First-principles data

When Bi replacing Si (BiSi) (site 2 of 2) in La<sub>2</sub>Si<sub>2</sub>O<sub>7</sub> (#11) (25% Bi substitution) is calculated with r2SCAN, the net spin moment of the cell is 1 μB and the largest spin moment on one atom is 0.290 μB.
When Nb substituting for W in tetragonal WSi2 (I4/mmm) (under -2.4% of biaxial strain in the (001) plane, 1 in 9) is calculated with PBE, the lattice constant a is 3.152 Å, the lattice constant c is 7.982 Å, the mean distance from the doped site to its 10 nearest neighbours is 2.614 Å and the change in volume per atom is 0.569 %.